DFT results

With RPBE on rescaled rev-vdW-DF2 geometries, we obtain for outward diffusion of H at the Rh(100) surface (the most weakly bound atom of an adsorbed layer of 10.4 H atoms/nm² (6 per cell), with the others left on the surface, from its most stable site 2.15 to 4.3 Å deep to that up to 2.15 Å deep) (remark: not checked against measurements; the saddle leads to a state with another adatom moved) an overall barrier (without zero-point energy) of 0.42 eV. Calculations on O in-diffusion at Si-terminated tetragonal WSi2(112) (θ_O = 4.8 nm⁻² (4 atoms/cell), least-bound atom, IS: lowest subsurface minimum at depth ≤ 2.15 Å, FS: lowest minimum at depth 2.15–4.3 Å, rest of the adlayer still adsorbed) with BEEF-vdW on rescaled rev-vdW-DF2 geometries (remark: not checked against measurements; a lower route may have been missed) yield an overall barrier (without zero-point energy) of 2.63 eV.